DFT results

Crystal	Space group	experiment	Method	Formation enthalpy [eV atom⁻¹]
beta-quartz GeO2	P6222	GeO2 (phase not stated): formation enthalpy = -580 kJ/mol (298 K)	PBE	-1.50
Re2SSe2Te	P3m1	-	LDA	-0.11